{"compound": "cleavage of the Y–O bond by aqueous OH⁻ in the Y(OH)2(H2O)-OY(OH)2(H2O) cluster model of Y2O3", "system": "1 M etchant, +3 explicit H2O, hydrolytic cleavage", "method": "PBE0-D3(BJ)/SMD//B3LYP-D4", "remark": "this method missed its lab check; includes the metal's uptake of water; the metal may hold too few waters; forms with a further bridge, which can be much lower, were left out", "Gibbs free energy of the reactant complex relative to the separated reactants at 25 °C [kJ/mol]": -55.5, "Gibbs energy of the activated complex for yttrium–oxygen bond rupture minus that of the isolated reactants at 25 °C [kJ/mol]": -29.1, "G(product complex) − G(separated reactants) at 25 °C [kJ/mol]": -35.0}